We ran transition-state theory on r²SCAN+rVV10 on the reaction P=O + H2 → P(H)-OH of one molecule with one P=O bond in borophosphosilicate glass with three B and two P to 14 Si (modelled as Si28B6P4O75) (at one 1.45 Å bond picked for a low product, with the attacked P bonded to 4 O, and the double bond's O to 1 P) (remark: not checked against measurements; the glass is a bond-switching model; other bonds change too; may be several orders of magnitude too high; no tunnelling or back reaction) and found that its log₁₀ k (k in s⁻¹, from the reactant complex, 25 °C) is -16.7 and its lg r at 25 °C (reaction frequency r per bond in s⁻¹, gas uptake equilibrated at 1 bar) is -29.6.
We ran LAK on r²SCAN geometries on an H atom (neighbours Zn at 1.58 Å (which has 3 O), Ga at 1.96 Å (3 O); nearest O at 2.41 and 2.70 Å) at an O vacancy holding one H (charge -1; as H on metal; the missing O was bonded to 2 Ga and 1 Zn; nearest metals Ga at 1.5 Å, Ga at 1.5 Å, Zn at 2.0 Å, Zn at 3.8 Å and In at 3.8 Å) in amorphous InGaZnO4 (remark: such values missed their lab check, which had only other elements; a learned potential made the glass; metals trap two of the electrons, and in HSE06 such forms are almost never as stable as charge +1) and found that its ²H quadrupole coupling C_Q (eQV_zz/h) is 0.060 MHz and its electric field gradient asymmetry parameter is 0.33.